Computed values

KVSn<sub>3</sub>O<sub>8</sub> (Cm) by r2SCAN meta-GGA → largest on-site spin moment 1.840 μB
Sr<sub>2</sub>TiMnO<sub>6</sub> (P4/mmm), biaxially strained by +1.6% in the (001) plane by DFT (PBEsol) (remark: not the ground state) → largest on-site spin moment 2.602 μB, strain energy 6.248 meV/atom, mean in-plane stress (negative in compression) 5.513 GPa
HfZrVSe<sub>6</sub>, free-standing 2D crystal, in-plane ε<sub>xx</sub> = ε<sub>yy</sub> = +2% by HSE06 hybrid DFT → largest on-site spin moment 2.050 μB
AgNaNiF<sub>4</sub> (I4mm) by DFT (PBEsol) → largest on-site spin moment 1.702 μB
Ti<sub>2</sub>CoSi (F-43m), biaxially strained by -1% in the (001) plane by DFT-LDA → largest on-site spin moment 1.217 μB, strain energy 1.991 meV/atom, mean in-plane stress (negative in compression) -2.492 GPa
Mn<sub>2</sub>HgTe<sub>3</sub> (I-4m2), ferromagnetic (110) planes stacked antiferromagnetically by HSEsol → largest on-site spin moment 4.383 μB
Ba2VFeO5 (Cc) by r2SCAN meta-GGA → largest on-site spin moment 3.760 μB
B2 MnZn (Pm-3m) by DFT (PBE) → largest on-site spin moment 3.371 μB; vs expt.: Mn0.50Zn0.50 (alloy, β1, CsCl type, Pm-3m): ordered moment = 3.4 μB (for Mn, canted, total Mn moment, neutron diffraction)